Computed values

- Cd1 Mg4 Se6 Zn1 [P1]: PBEsol+D3 (remark: doubtful: it includes the strain energy of another functional's geometry) mixing energy relative to Mg2CdSe3 and Mg2ZnSe3 in the Cc structure 2.214 meV atom⁻¹